DFT results

Formula & Symmetry & Case & Method & Remark & Interstitial B–vacancy binding energy without zero-point correction (positive = attractive) [eV] & B–vacancy binding energy (relative to interstitial B, positive for attraction, with r2SCAN ZPE correction) [eV] \\
\hline
molybdenum hemicarbide & Pbcn & B trapped at a vacancy of Mo, B next to 1 C and 4 Mo & r2SCAN+rVV10 on rescaled r2SCAN geometries & not checked against measurements & 0.91 & 0.93 \\